* Ru(0001) with one fcc-bound H atom per top-layer Ru atom, surface Ru atom (bonded to 3 H and 9 Ru, and to C of the adsorbate; level with the adsorbate-free surface's top heavy atom) beside intact adsorbed C2H2, at a coverage of 0.99/nm²: PBEsol ΔSCF on r²SCAN+rVV10 geometries (remark: at best metastable, as a reacted form is lower; a bond of the surface opens) Ru 3d5/2 binding energy (referenced to the Fermi level, calibrated to one measured line) 279.83 eV, Ru 3d5/2 BE shift from the substrate signal -0.17 eV